Simulation summary

r2SCAN+rVV10 run on CuCdAlTe3 [Cm, No. 8] finished: work of adhesion to Ag(111) by r2SCAN+rVV10 = 0.95 J/m², wetting ratio with Ag(111) by r2SCAN+rVV10 = 0.40
r2SCAN+rVV10 run on Fm-3m Pt(111) on P212121 BaSiO3(001), fit 2 finished: shortest distance across = 2.14 Å, interface dipole = 2.67 eV
HSE06+SOC run on GaAs1−xPx (x = 0.1875)/GaAs heterojunction, pseudomorphic on GaAs0.125P0.875(001) finished: electron barrier from the first layer into the second = -0.0586 eV, hole barrier from the first layer into the second = -0.121 eV, calculated first layer's gap = 1.65 eV, calculated second layer's gap = 1.47 eV
r²SCAN run on HfFe2Si2 [Pbcm], (110) surface finished: work function = 4.65 eV
r2SCAN+rVV10 run on Fm-3m Cu(111) on Cccm SrGa2Te4(010) (remark: this method failed a lab check: work of separation) finished: work of separation = 0.771 J/m²
r2SCAN+rVV10 with HSE06 band edges run on 2D heterostructure CdBr2/WTeS (remark: this method failed a lab check: barrier for holes) finished: hole barrier from the lower sheet into the upper = 1.86 eV
r²SCAN run on Zr5Ir3 [P63/mcm, No. 193] finished: net moment = 0.00 μB/atom
r2SCAN+rVV10 run on Ta(100)/PbSe(100) junction finished: shortest distance across = 2.55 Å, interface dipole = -0.131 eV